{"compound": "Sr2NiO3Cl", "system": "(100) film, about 8 Å thick", "method": "r2SCAN meta-GGA", "largest local magnetic moment (spin contribution) [μB]": 0.933}
{"compound": "Ca2MgS3", "space_group": "P-3m1", "system": "(10-10) surface, 10.1 Å film", "method": "MS0", "computed E_gap [eV]": 2.4}
{"compound": "Cu2Rh4B3", "space_group": "Amm2", "method": "r2SCAN meta-GGA", "lattice parameter a [angstrom]": 2.783, "length of lattice vector b [angstrom]": 2.820, "unit-cell edge length c [angstrom]": 25.15}
{"compound": "Pt2VSe4Te2", "space_group": "C2/m", "system": "neutral Va_Te, 27-atom cell, chemical potentials of the pure elements", "method": "rVV10", "formation enthalpy [eV]": 1.5}